With MACE-MPA-0 (machine-learned potential), we obtain for Pt$_{2}$GeSi (space group Pmc2$_{1}$) (under biaxial strain of +1% in the (001) plane) a volume of 16.1 Å³/atom.